Simulation summary

r2SCAN with HSE06 band edges run on garnet-type Zn3Ca3Te2O12, Li incorporated on the Ca sublattice (Li_Ca), in the growth that favours it most (remark: further charges may be stable) finished: formation energy (charge +1, Fermi level at VBM) = 2.61 eV, formation energy (charge 0, Fermi level at VBM) = 2.07 eV, formation energy (charge -1, Fermi level at VBM) = 3.34 eV
r2SCAN with HSE06 band edges run on YAB (YAl3(BO3)4) (space group R32), O vacancy, site 18f at 0.03 0.82 0.19, in the growth that favours it most (remark: further charges may be stable) finished: formation energy (charge +2, Fermi level at VBM) = -5.57 eV, formation energy (charge +1, Fermi level at VBM) = -0.69 eV, formation energy (charge 0, Fermi level at VBM) = 2.53 eV
r2SCAN+rVV10 with HSE06 band edges run on ordered Hg0.5Zn0.5Se (space group #33), Li incorporated on the Zn sublattice (Li_Zn), in the growth that favours it most finished: formation energy (charge +1, Fermi level at VBM) = 1.27 eV, formation energy (charge 0, Fermi level at VBM) = 0.76 eV, formation energy (charge -1, Fermi level at VBM) = 0.81 eV
r2SCAN+rVV10 with HSE06 band edges run on ZrAc2Cs2Se6 (space group #12), Ba incorporated on the Cs sublattice (Ba_Cs), in the growth that favours it most (remark: further charges may be stable) finished: formation energy (charge +1, Fermi level at VBM) = -0.93 eV, formation energy (charge 0, Fermi level at VBM) = 1.41 eV
r2SCAN+rVV10 with HSE06 band edges run on AgGaTe2 (space group I-42d), Te vacancy, in the growth that favours it most finished: formation energy (charge +2, Fermi level at VBM) = 1.87 eV, formation energy (charge +1, Fermi level at VBM) = 2.52 eV, formation energy (charge 0, Fermi level at VBM) = 1.95 eV, formation energy (charge -1, Fermi level at VBM) = 2.58 eV, formation energy (charge -2, Fermi level at VBM) = 3.39 eV
r2SCAN+rVV10 with HSE06 band edges run on 3R-WS2 (space group R3m), Cl on S's site, site 3a at 0 0 0.42, in the growth that favours it most finished: formation energy (charge +1, Fermi level at VBM) = 0.46 eV, formation energy (charge 0, Fermi level at VBM) = 1.58 eV, formation energy (charge -1, Fermi level at VBM) = 3.03 eV
r2SCAN with HSE06 band edges run on Sr2GaGeN (space group P21/m), C on N's site, in the growth that favours it most finished: formation energy (charge +3, Fermi level at VBM) = 3.40 eV, formation energy (charge +2, Fermi level at VBM) = 2.97 eV, formation energy (charge +1, Fermi level at VBM) = 3.03 eV, formation energy (charge 0, Fermi level at VBM) = 2.45 eV, formation energy (charge -1, Fermi level at VBM) = 2.60 eV
r2SCAN with HSE06 band edges run on BeAg2SiS4 (space group #82), Si-on-S antisite (Si_S), in the growth that favours it most (remark: further charges may be stable) finished: formation energy (charge +4, Fermi level at VBM) = 2.99 eV, formation energy (charge +3, Fermi level at VBM) = 3.12 eV, formation energy (charge +2, Fermi level at VBM) = 3.24 eV, formation energy (charge +1, Fermi level at VBM) = 3.30 eV, formation energy (charge 0, Fermi level at VBM) = 4.23 eV, formation energy (charge -1, Fermi level at VBM) = 6.02 eV
r2SCAN with HSE06 band edges run on SrMgSbF (space group P4/nmm), F vacancy, in the growth that favours it most finished: formation energy (charge +1, Fermi level at VBM) = -0.61 eV, formation energy (charge 0, Fermi level at VBM) = 0.62 eV, formation energy (charge -1, Fermi level at VBM) = 2.88 eV
r2SCAN with HSE06 band edges run on Cu2In2SeS3 (space group C2), N on Se's site, in the growth that favours it most finished: formation energy (charge 0, Fermi level at VBM) = 3.27 eV, formation energy (charge -1, Fermi level at VBM) = 3.31 eV
r2SCAN with HSE06 band edges run on double perovskite NbAlSr2O6, N incorporated on the O sublattice (N_O), in the growth that favours it most finished: formation energy (charge +1, Fermi level at VBM) = 0.85 eV, formation energy (charge 0, Fermi level at VBM) = 2.15 eV, formation energy (charge -1, Fermi level at VBM) = 3.73 eV
r2SCAN with HSE06 band edges run on Nd4Na5Si4O16F (space group #82), Mg incorporated on the Nd sublattice (Mg_Nd), in the growth that favours it most (remark: further charges may be stable) finished: formation energy (charge 0, Fermi level at VBM) = 1.83 eV, formation energy (charge -1, Fermi level at VBM) = 3.74 eV